Simulation summary

We ran DFT (LDA) on a bilayer of α-In2Se3-type In2S3 (fourfold side down) on α-In2Se3-type In2S3 (fourfold side up) sliding from AcBbA BcCaB to AcBbA CaAbC stacking (atomic planes listed from the bottom, A/B/C for anions and a/b/c for cations) (remark: not checked against measurements) and found that its 2D stiffness coefficient C11 of a single layer is 82.9 N/m and its 2D stiffness coefficient C12 of a single layer is 33.3 N/m.

We ran r²SCAN+rVV10 on a parallel bilayer of H-MoTe2 sliding from AbA BcB to AbA CaC stacking (under a vertical pressure of 8 GPa, sites lettered from the bottom, anions in capitals) (remark: not checked against measurements) and found that its 2D stiffness coefficient C11 of a single layer is 90.9 N/m and its 2D stiffness coefficient C12 of a single layer is 20.8 N/m.

When a parallel bilayer of InSe sliding from AbbA BccB to AbbA CaaC stacking (under a vertical pressure of 2 GPa, sites lettered from the bottom, anions in capitals) is calculated with r²SCAN+rVV10 (remark: not checked against measurements), the 2D stiffness coefficient C11 of a single layer is 59.9 N/m and the 2D stiffness coefficient C12 of a single layer is 17.5 N/m.

When an antiparallel bilayer of HfS2 sliding from AbC AcB to AbC BaC stacking (at -2% biaxial strain, sites lettered from the bottom, anions in capitals) is calculated with DFT (LDA) (remark: not checked against measurements), the 2D stiffness coefficient C11 of a single layer is 97.3 N/m and the 2D stiffness coefficient C12 of a single layer is 20.4 N/m.

When an antiparallel HfSe$_2$ homobilayer switching from AbC AcB to AbC BaC stacking by interlayer sliding (biaxial strain ε = +4%, site order: bottom to top, uppercase = anion) is calculated with DFT (LDA) (remark: not checked against measurements), the 2D stiffness coefficient C11 of a single layer is 58.7 N/m and the 2D stiffness coefficient C12 of a single layer is 5.7 N/m.

We ran r²SCAN+rVV10 on a parallel bilayer of WSe2 sliding from AbA BcB to AbA CaC stacking (under a vertical pressure of 1 GPa, sites lettered from the bottom, anions in capitals) (remark: not checked against measurements) and found that its 2D stiffness coefficient C11 of a single layer is 132.2 N/m and its 2D stiffness coefficient C12 of a single layer is 25.9 N/m.

When an antiparallel PtS$_2$ homobilayer switching from AbC AcB to AbC BaC stacking by interlayer sliding (1 GPa pressure applied perpendicular to the layers, first letter is the lowest site, anion sites in capitals) is calculated with DFT (LDA) (remark: not checked against measurements), the 2D stiffness coefficient C11 of a single layer is 89.9 N/m and the 2D stiffness coefficient C12 of a single layer is 24.9 N/m.

When R-stacked bilayer BN switching from Ab Bc to Ab Ca stacking by interlayer sliding (2 GPa pressure applied perpendicular to the layers, first letter is the lowest site, anion sites in capitals) is calculated with DFT (LDA) (remark: not checked against measurements), the 2D stiffness coefficient C11 of a single layer is 299.1 N/m and the 2D stiffness coefficient C12 of a single layer is 70.7 N/m.